Computed values

Compound, Symmetry, Case, Functional, Remark, Result
Zn2OS, I-42d, "(110) face, slab thickness = 8.7 Å", WC, -, ionization potential 5.86 eV
Hf3Ru2Pd intermetallic, P4/mmm, "(110) face, slab thickness = 9.0 Å", HSE06 hybrid DFT, doubtful: it includes the strain energy of another functional's geometry, surface energy 2.02 J/m2